- As_Ni substitutional defect in the first atomic layer of the Ni-terminated δ-Ni₂Si(100) surface, indexed with b < a < c: BEEF-vdW on rescaled rev-vdW-DF2 geometries (remark: the same calculation in rev-vdW-DF2 missed its lab check on pure metals; metastable, as the impurity lies lower away from the site) segregation energy (from the like site 4.4 Å deep, negative if this site is favored) -2.98 eV
- gallium antimonide (space group F-43m, #216), Ge_Sb at the (110) APB, in the q = -1 charge state: PBEsol on rescaled r²SCAN geometries (VASP) (remark: not checked against measurements) segregation energy (on the site nearest the fault plane, negative if bound) -0.101 eV
- tantalum disilicide (space group P6₂22, #180), Ti substituting for Ta at the (0001) stacking fault, fault vector 1/6[2-1-10]: RPBE on r²SCAN geometries (remark: not checked against measurements) segregation energy (on the site nearest the fault plane, negative if bound) 0.175 eV, segregation energy (on the lowest site near the fault, negative if bound) 0.044 eV
- zinc selenide (space group F-43m, #216), substitutional S on the Se site at the (111) intrinsic stacking fault, in the q = 0 charge state: r2SCAN meta-GGA (remark: not checked against measurements) segregation energy (on the site nearest the fault plane, negative if bound) 0.003 eV, segregation energy (on the lowest site near the fault, negative if bound) 0.001 eV, change in the fault energy per 1% of sites (estimated for a dilute random solution) -0.1 mJ/m²
- gallium nitride (space group P6₃mc, #186), Ge replacing Ga at the I_1 fault, (0001) plane,, in the q = +1 charge state: r2SCAN meta-GGA (remark: not checked against measurements) segregation energy (on the site nearest the fault plane, negative if bound, from the side of the polar fault on which the guest's energy is lower) 0.010 eV, segregation energy (on the lowest site near the fault, negative if bound, from the side of the polar fault on which the guest's energy is lower) -0.001 eV
- gold (space group Fm-3m, #225), substitutional Ru on the Au site at the (111) intrinsic stacking fault: RPBE on r²SCAN geometries (remark: not checked against measurements) segregation energy (on the site nearest the fault plane, negative if bound) 0.095 eV, segregation energy (on the lowest site near the fault, negative if bound) 0.009 eV
- ruthenium (space group P6₃/mmc, #194), Pb replacing Ru at the I_1 fault, (0001) plane,: PBEsol on r²SCAN geometries (remark: not checked against measurements; the reference site may not be converged) segregation energy (on the site nearest the fault plane, negative if bound) -0.662 eV
- hafnium (space group P6₃/mmc, #194), Mg_Hf at the (0001) I2 stacking fault: PBEsol on r²SCAN geometries (remark: not checked against measurements) segregation energy (on the site nearest the fault plane, negative if bound) -0.143 eV
- scandium trialuminide (space group Pm-3m, #221), Pd_Al at the (111) APB, fault vector 1/2[1-10]: r²SCAN (VASP) (remark: not checked against measurements) segregation energy (on the site nearest the fault plane, negative if bound) 0.230 eV, segregation energy (on the lowest site near the fault, negative if bound) 0.099 eV, change in the fault energy per 1% of sites (of the Al sites, estimated for a dilute random solution) 11.9 mJ/m²
- TiSi2 (space group Fddd), Al on Si's site at the stacking fault on (001), with a shift of 1/4[110], axes b < a < c: PBEsol on r²SCAN geometries (remark: not checked against measurements) segregation energy (on the site nearest the fault plane, negative if bound) -0.013 eV, segregation energy (on the lowest site near the fault, negative if bound) -0.028 eV
- RhAl (space group Pm-3m), W on Al's site at the antiphase boundary on (110), with a shift of 1/2[1-11], after sliding sideways from the ideal structure: r2SCAN meta-GGA (remark: not checked against measurements) segregation energy (on the site nearest the fault plane, negative if bound) -1.393 eV
- nickel monoaluminide (space group Pm-3m, #221), Pt_Ni at the (110) APB, 1/2[1-11] translation, with the structure then moved off ideal parallel to the fault plane: RPBE on r²SCAN geometries (remark: not checked against measurements) segregation energy (on the site nearest the fault plane, negative if bound) -0.201 eV
- silicon carbide (space group F-43m, #216), Li interstitial at a (110) APB, after shear displacement parallel to the boundary plane, starting from the ideal structure, defect charge q = +1: r2SCAN meta-GGA (remark: not checked against measurements) segregation energy (on the lowest site in the fault, negative if bound) 0.349 eV, segregation energy (on the lowest site near the fault, negative if bound) -0.036 eV
- iridium (space group Fm-3m, #225), interstitial oxygen at an intrinsic stacking fault on the (111) plane: r2SCAN meta-GGA (remark: not checked against measurements) segregation energy (on the lowest site in the fault, negative if bound) -0.065 eV
- substitutional C at a top-layer Sc site of the Sc-terminated ScSi(010) surface, axes c < a < b, C relaxes off the site: RPBE on rescaled rev-vdW-DF2 geometries (remark: the same calculation in rev-vdW-DF2 missed its lab check on pure metals; reference state: run without spin, though it may be magnetic; reference state: metastable, as the impurity lies lower away from the site) segregation energy (from the like site 4.8 Å deep, negative if this site is favored) -1.40 eV
- Ru in place of one Si atom 3.0 Å below the Co/Si-terminated CoSi(100) surface: BEEF-vdW on rescaled rev-vdW-DF2 geometries (remark: the same calculation in rev-vdW-DF2 missed its lab check on pure metals) segregation energy (from the like site 4.4 Å deep, negative if this site is favored) -0.08 eV
- substitutional C at a top-layer Si site of the Si-terminated CoSi₂(111) surface: r²SCAN+rVV10 on rescaled rev-vdW-DF2 geometries (remark: the same calculation in rev-vdW-DF2 missed its lab check on pure metals; the thin clean slab is slightly more stable with its upper planes slid; reference state: a whole plane shifted sideways, so it may depend on the slab's size) segregation energy (from the like site 6.1 Å deep, negative if this site is favored) -0.63 eV
- indium phosphide (space group F-43m, #216), Mg substituting for In at the (111) coherent twin boundary, rotational twin, charge state -1: HSE06 on r²SCAN geometries (VASP) (remark: not checked against measurements; uncertain by about 0.005 eV from the potential step across the fault) segregation energy (on the site nearest the fault plane, negative if bound, from the side of the polar fault on which the guest's energy is lower) -0.002 eV, segregation energy (on the lowest site near the fault, negative if bound, from the side of the polar fault on which the guest's energy is lower) -0.003 eV
- AlP (space group F-43m), Sn on P's site at the intrinsic stacking fault on (111), charge -1: HSE06 on r²SCAN geometries (VASP) (remark: not checked against measurements; uncertain by about 0.005 eV from the potential step across the fault) segregation energy (on the site nearest the fault plane, negative if bound, from the side of the polar fault on which the guest's energy is lower) -0.013 eV, segregation energy (on the lowest site near the fault, negative if bound, from the side of the polar fault on which the guest's energy is lower) -0.018 eV
- copper (space group Fm-3m, #225), interstitial carbon atom at an extrinsic-type stacking fault lying in the (111) plane: RPBE on r²SCAN geometries (remark: not checked against measurements) segregation energy (on the lowest site in the fault, negative if bound) -0.098 eV, segregation energy (on the lowest site near the fault, negative if bound) -0.101 eV
- molybdenum (space group Im-3m, #229), Nb substituting for Mo at the unstable stacking fault for 1/2[1-11] slip on (110): r2SCAN meta-GGA (remark: not checked against measurements) segregation energy (on the site nearest the fault plane, negative if bound) -0.032 eV, change in the fault energy per 1% of sites (estimated for a dilute random solution) 2.6 mJ/m²
- P_Zr defect 1.1 Å beneath the Si-terminated (021) surface of ZrSi₂, axes c < a < b, P relaxes off the site: r²SCAN+rVV10 on rescaled rev-vdW-DF2 geometries (remark: the same calculation in rev-vdW-DF2 missed its lab check on pure metals; a whole plane shifted sideways, so it may depend on the slab's size; metastable, as a structure with a displaced host atom lies lower; reference state: metastable, as a structure with a displaced host atom lies lower) segregation energy (from the like site 4.6 Å deep, negative if this site is favored) -0.90 eV
- aluminum (space group Fm-3m, #225), Ti substituting for Al at the (111) coherent twin boundary: RPBE on rescaled r²SCAN geometries (VASP) (remark: not checked against measurements; the reference site may not be converged) segregation energy (on the site nearest the fault plane, negative if bound) -0.008 eV
- Si (space group Fd-3m), Pb on Si's site at the intrinsic stacking fault on (111), charge 0: r²SCAN (VASP) (remark: not checked against measurements) segregation energy (on the site nearest the fault plane, negative if bound) -0.091 eV, change in the fault energy per 1% of sites (estimated for a dilute random solution) -1.2 mJ/m²
- tungsten (space group Im-3m, #229), Zn substituting for W at the (112) coherent twin boundary: RPBE on r²SCAN geometries (remark: not checked against measurements) segregation energy (on the site nearest the fault plane, negative if bound) 0.092 eV, segregation energy (on the lowest site near the fault, negative if bound) -0.315 eV
- substitutional S at a top-layer Si site of the Si-terminated IrSi(011) surface, indexed with b < a < c: RPBE on rescaled rev-vdW-DF2 geometries (remark: the same calculation in rev-vdW-DF2 missed its lab check on pure metals; reference state: a whole plane shifted sideways, so it may depend on the slab's size) segregation energy (from the like site 4.5 Å deep, negative if this site is favored) -1.63 eV
- C in place of one N atom 0.8 Å below the N-terminated ε-TaN(10-11) surface: RPBE on rescaled rev-vdW-DF2 geometries (remark: the same calculation in rev-vdW-DF2 missed its lab check on pure metals; reference state: run without spin, though it may be magnetic) segregation energy (from the like site 4.8 Å deep, negative if this site is favored) 0.35 eV
- niobium (space group Im-3m, #229), Mo substituting for Nb at the unstable stacking fault for 1/2[1-11] slip on (110): RPBE on r²SCAN geometries (remark: not checked against measurements) segregation energy (on the site nearest the fault plane, negative if bound) 0.191 eV, segregation energy (on the lowest site near the fault, negative if bound) -0.003 eV
- AlIr (space group Pm-3m, #221), Ir vacancy at the antiphase boundary on (110), 1/2[1-11] translation, with the structure then moved off ideal parallel to the fault plane: r2SCAN meta-GGA (remark: not checked against measurements; the reference site may not be converged) segregation energy (on the site nearest the fault plane, negative if bound) 0.525 eV
- boron nitride (space group F-43m, #216), substitutional As on the B site at the (111) intrinsic stacking fault, in the q = 0 charge state: r2SCAN meta-GGA (remark: not checked against measurements; a lower structure may be missing) segregation energy (on the site nearest the fault plane, negative if bound) -0.203 eV, change in the fault energy per 1% of sites (estimated for a dilute random solution) 4.3 mJ/m²
- aluminum nitride (space group P6₃mc, #186), Ti_Al at the (10-10) IDB* inversion domain boundary, in the q = +1 charge state: HSE06 on r²SCAN geometries (remark: not checked against measurements) segregation energy (on the site nearest the fault plane, negative if bound) -0.031 eV, segregation energy (on the lowest site near the fault, negative if bound) -0.072 eV
- zirconium (space group P6₃/mmc, #194), Au_Zr at the (0001) I2 stacking fault: PBEsol on r²SCAN geometries (remark: not checked against measurements) segregation energy (on the site nearest the fault plane, negative if bound) -0.028 eV, segregation energy (on the lowest site near the fault, negative if bound) -0.145 eV